Formula & Symmetry & System & Theory & Result \\
\hline
PtAs$_2$ & C2/c, monoclinic & (201) facet & r²SCAN & E$_{surf}$ 1.01 J m⁻² \\
Sc$_2$Fe$_3$Ga$_4$ & Cmc2$_1$, orthorhombic & no spin & r²SCAN & D$_{calc}$ 6.73 g/cm³; E$_{coh}$ 3.84 eV atom⁻¹; DOS at the Fermi level 0.652 per eV per atom \\